r²SCAN gives lithium thioantimonate (Li3SbS4) [Pmn21, orthorhombic] a CBM effective mass of 0.99 mₑ.
r2SCAN+rVV10 predicts that potassium sodium hexafluorosilicate (KNaSiF6) [Pnma, orthorhombic] has a CBM effective mass of 0.58 mₑ.
HSE06 with spin-orbit coupling where it matters, over all directions gives Zr3SiO8 [I-42m, tetragonal] a CBM effective mass of 1.61 mₑ.
As measured, Zn2SnO4 (Fd-3m) has an electron mass of 0.23 m_e. r2SCAN+rVV10 gives ordered inverse spinel zinc orthostannate [P4122, tetragonal] a CBM effective mass of 0.25 mₑ.
r2SCAN+rVV10 gives AgBiMo2O8 [C2/m, monoclinic] a CBM effective mass of 1.71 mₑ.
r2SCAN, without spin-orbit coupling, over all directions predicts that Ag8Cd16Al7SbS32 [I-42m] has a CBM effective mass of 0.27 mₑ.
HSE06 with spin-orbit coupling where it matters, over all directions predicts that TlPaO3 [Pm-3m, cubic] has a CBM effective mass of 1.46 mₑ.
r2SCAN+rVV10 gives CALYO (CaYAlO4) [I4mm, tetragonal] a CBM effective mass of 0.60 mₑ.
r2SCAN, without spin-orbit coupling, over all directions predicts that TlIn3S5 [C2/m, monoclinic] has a CBM effective mass of 0.74 mₑ.
r2SCAN+rVV10 gives hexagonal zinc metatitanate a CBM effective mass of 3.63 mₑ.
HSE06 with spin-orbit coupling where it matters, over all directions predicts that Pb2MgO5 [Cmcm] has a CBM effective mass of 0.24 mₑ.
r²SCAN gives Ca2PbO4 [Pbam] a CBM effective mass of 0.41 mₑ.